Q: What does rVV10 give for Zr$_{2}$S$_{3}$Se (Pmn2$_{1}$)?
A: The hole mass (harmonic mean over directions) is 0.458 m_e, the shear modulus (Hill average) is 19.74 GPa, the Young's modulus (Hill average) is 50.23 GPa and the Poisson's ratio (Hill average) is 0.272.

Q: What does r2SCAN+D3(BJ) give for Sb₂OSSe (C2/m)?
A: The hole mass (harmonic mean over directions) is 0.901 m_e.

Task: estimate the HSE12s result for HfP$_{2}$O$_{6}$F$_{2}$ (P$\bar{3}$m1).
Answer: hole mass (harmonic mean over directions) 2.114 m_e

Q: What does DFT-PBEsol give for Cu$_{4}$Ac$_{4}$O$_{4}$SeS$_{3}$ (I4mm)?
A: The hole mass (harmonic mean over directions) is 0.630 m_e and the energy of mixing from AcCuOS and AcCuOSe in the P4/nmm structure is -0.120 meV/atom.